We ran DFT (r2SCAN) on orthorhombic EuRhIn2 [Cmcm] and found that its average Bader volume of Eu is 20.5 Å³, its average Bader volume of Rh is 23.3 Å³ and its average Bader volume of In is 23.9 Å³.

When trigonal La2BiH2I [P-3m1] is calculated with DFT (r2SCAN), the energy separation ΔE to the next valence band is 0.00 eV.

When cubic LaMn4As12 [Im-3] is calculated with DFT (r2SCAN), the mean Bader charge on lanthanum atoms is 1.55 e, the mean Bader charge on manganese atoms is 0.77 e and the mean Bader charge on arsenic atoms is -0.39 e.

We ran DFT (r2SCAN) on Y4CuAg2Al [R-3m] and found that its average Bader volume of Y is 17.2 Å³, its average Bader volume of Cu is 27.4 Å³, its average Bader volume of Ag is 29.6 Å³ and its average Bader volume of Al is 29.6 Å³.

We ran DFT (r2SCAN) on orthorhombic BaCaZnO3 [Cmcm] and found that its average Bader volume of Ba is 24.4 Å³, its average Bader volume of Ca is 11.4 Å³, its average Bader volume of Zn is 10.3 Å³ and its average Bader volume of O is 16.2 Å³.

We ran r2SCAN+U on cubic Ba2MnUO6 [Fm-3m] and found that its elastic constant C11 is 182 GPa, its elastic constant C12 is 82.0 GPa and its elastic constant C44 is 59.2 GPa.

When CaRh2Ga2B [P4/mmm] is calculated with DFT (r2SCAN), the atomic volume is 16.0 Å^3/atom.

We ran DFT (r2SCAN) on monoclinic CaNb4O8 [Cm] and found that its ω_p is 1.65 eV, its Fermi velocity v_F (rms) is 2.38 ×10⁵ m/s, its product of electrical resistivity ρ and carrier mean free path λ is 47.9 ×10⁻¹⁶ Ω m², its minimum plasma energy ħω_p is 1.13 eV, its maximum plasma frequency is 1.91 eV and its ρ_0λ along the best axis is 36.8 ×10⁻¹⁶ Ω m².